Calculated properties

Compound & Space group & Functional & Lowest q = 0 optical phonon frequency ν_opt (minus sign if imaginary) [cm⁻¹] \\
\hline
Mo2SrSi2C & P4/mmm & SOGGA11 & 131.8 \\
ZnAgNi2 & P4/mmm & DFT-HSE06 & 131.5 \\
AlInAsSb & P2221 & DFT (LDA) & 43.55 \\
Zn5S2Se2Te & I-4m2 & Stillinger-Weber (force field) & 54.25 \\